Computed values

CsAuICl (space group Cm, No. 8) | HSE06 hybrid DFT | calculated band gap 4.40 eV
Al3Ru2 (space group P-3m1), on the lattice of Al3Ni2 | HSE06 hybrid DFT | density of states within about 0.2 eV of the Fermi level 0.185 states/eV per atom